{"formula": "bare NiAl(110)", "case": "ordered monolayer of the thiol C12H23F3S (R-SH → RS* + ½ H2, R = 12,12,12-trifluorododecyl), 2.89 molecules per nm², 1 per cell", "xc": "r2SCAN+rVV10 on rev-vdW-DF2 geometries", "remark": "this kind of calculation missed its lab check; such changes were mostly too negative", "change in work function on coating [eV]": -0.28}
{"formula": "clean Au(111)", "case": "ordered monolayer of the amine C4H11N (R-NH2 → RNH2*, R = butyl), 3.92 molecules per nm², 2 per cell", "xc": "optB88-vdW on rev-vdW-DF2 geometries", "remark": "this kind of calculation missed its lab check; such changes were mostly too negative; noisy by about 0.05 eV; without the herringbone reconstruction; not every molecule is bonded to the surface", "change in work function on coating [eV]": -1.84}
{"formula": "clean Pd(111)", "case": "ordered monolayer of the carboxylic acid C5H10O2 (R-COOH → RCOO* + ½ H2, R = butyl), 3.81 molecules per nm², 1 per cell", "xc": "rev-vdW-DF2", "remark": "this kind of calculation missed its lab check; r2SCAN+rVV10's magnetism here may be an artefact; such changes were mostly too negative", "change in work function on coating [eV]": -0.95}
{"formula": "bare Mo2N(001) in its β phase", "case": "ordered monolayer of the carboxylic acid C13H26O2 (R-COOH → RCOO* + ½ H2, R = dodecyl), 3.69 molecules per nm², 2 per cell", "xc": "r2SCAN+rVV10 on rev-vdW-DF2 geometries", "remark": "this kind of calculation missed its lab check; r2SCAN+rVV10's magnetism here may be an artefact; such changes were mostly too negative", "change in work function on coating [eV]": -0.87}
{"formula": "clean W(110)", "case": "ordered monolayer of the carboxylic acid C12H25NO2 (R-COOH → RCOO* + ½ H2, R = 11-aminoundecyl), 4.72 molecules per nm², 1 per cell", "xc": "r2SCAN+rVV10 on rev-vdW-DF2 geometries", "remark": "this kind of calculation missed its lab check; such changes were mostly too negative; a carboxylate has bent over, and binds through its carbon too", "change in work function on coating [eV]": -2.08}
{"formula": "wurtzite ZnO, clean (10-10) surface", "case": "ordered monolayer of the carboxylic acid C13H26O2 (R-COOH → RCOO* + H*, R = dodecyl, H* on a surface anion), 3.98 molecules per nm², 2 per cell", "xc": "rev-vdW-DF2", "remark": "this kind of calculation missed its lab check; such changes were mostly too negative", "change in work function on coating (the step in the vacuum level, with no band bending) [eV]": -0.65}
{"formula": "bare GaN(10-10)", "case": "ordered monolayer of the amine C8H19N (R-NH2 → RNH2*, R = octyl), 2.43 molecules per nm², 2 per cell", "xc": "r2SCAN+rVV10 on rev-vdW-DF2 geometries", "remark": "this kind of calculation missed its lab check; such changes were mostly too negative; protons moved, so the layer isn't quite the equation's product", "change in work function on coating (the step in the vacuum level, with no band bending) [eV]": -0.84}
{"formula": "bare Rh(111)", "case": "ordered monolayer of the amine C8H19N (R-NH2 → RNH2*, R = octyl), 4.6 molecules per nm², 2 per cell", "xc": "BEEF-vdW on rev-vdW-DF2 geometries", "remark": "this kind of calculation missed its lab check; such changes were mostly too negative", "change in work function on coating [eV]": -3.05}
{"formula": "bare hexagonal La2O3(0001)", "case": "ordered monolayer of the phosphonic acid C10H6F17O3P (R-PO(OH)2 → RPO3H* + H*, R = 1H,1H,2H,2H-perfluorodecyl, H* on a surface anion), 2.49 molecules per nm², 1 per cell", "xc": "BEEF-vdW on rev-vdW-DF2 geometries", "remark": "this kind of calculation missed its lab check; such changes were mostly too negative; protons moved, so the layer isn't quite the equation's product; includes a rearrangement of the surface", "change in work function on coating (the step in the vacuum level, with no band bending) [eV]": -0.18}
{"formula": "bare AlN(10-10)", "case": "ordered monolayer of the sulfonic acid C4H10O3S (R-SO3H → RSO3* + H*, R = butyl, H* on a surface anion), 4.32 molecules per nm², 2 per cell", "xc": "BEEF-vdW on rev-vdW-DF2 geometries", "remark": "this kind of calculation missed its lab check; such changes were mostly too negative", "change in work function on coating (the step in the vacuum level, with no band bending) [eV]": -0.11}
{"formula": "clean Ni(111)", "case": "ordered monolayer of the thiol C18H38S (R-SH → RS* + ½ H2, R = octadecyl), 4.81 molecules per nm², 1 per cell", "xc": "r2SCAN+rVV10 on rev-vdW-DF2 geometries", "remark": "this kind of calculation missed its lab check; such changes were mostly too negative", "change in work function on coating [eV]": -1.77}
{"formula": "bare monoclinic HfO2(001)", "case": "ordered monolayer of the alcohol C10H5F17O (R-OH → RO* + H*, R = 1H,1H,2H,2H-perfluorodecyl, H* on a surface anion), 3.79 molecules per nm², 1 per cell", "xc": "r2SCAN+rVV10 on rev-vdW-DF2 geometries", "remark": "this kind of calculation missed its lab check; such changes were mostly too negative; the surface may rebuild to a lower form", "change in work function on coating (the step in the vacuum level, with no band bending) [eV]": 0.56}
{"formula": "clean rutile TiO2(110) slab", "case": "ordered monolayer of the carboxylic acid C12H24O2 (R-COOH → RCOO* + H*, R = undecyl, H* on a surface anion), 3.49 molecules per nm², 2 per cell", "xc": "r2SCAN+rVV10 on rev-vdW-DF2 geometries", "remark": "this kind of calculation missed its lab check; sensitive to the slab's thickness; such changes were mostly too negative", "change in work function on coating (the step in the vacuum level, with no band bending) [eV]": -1.24}
{"formula": "bare (001)-oriented monoclinic ZrO2 surface", "case": "ordered monolayer of the alcohol C4H10O (R-OH → RO* + H*, R = butyl, H* on a surface anion), 3.73 molecules per nm², 1 per cell", "xc": "r2SCAN+rVV10 on rev-vdW-DF2 geometries", "remark": "this kind of calculation missed its lab check; such changes were mostly too negative; the surface may rebuild to a lower form", "change in work function on coating (the step in the vacuum level, with no band bending) [eV]": -1.27}
{"formula": "clean Mo(110)", "case": "ordered monolayer of the carboxylic acid C8H8O2 (R-COOH → RCOO* + ½ H2, R = benzyl), 4.77 molecules per nm², 2 per cell", "xc": "BEEF-vdW on rev-vdW-DF2 geometries", "remark": "this kind of calculation missed its lab check; such changes were mostly too negative; a carboxylate has bent over, and binds through its carbon too", "change in work function on coating [eV]": -0.53}
{"formula": "pristine MgO(100)", "case": "ordered monolayer of the carboxylic acid C9H18O2 (R-COOH → RCOO* + H*, R = octyl, H* on a surface anion), 3.25 molecules per nm², 2 per cell", "xc": "BEEF-vdW on rev-vdW-DF2 geometries", "remark": "this kind of calculation missed its lab check; such changes were mostly too negative", "change in work function on coating (the step in the vacuum level, with no band bending) [eV]": 0.79}